## Sc3Bi2Sb (Immm)
DFT-HSE06 results
calculated band gap: 0.0 eV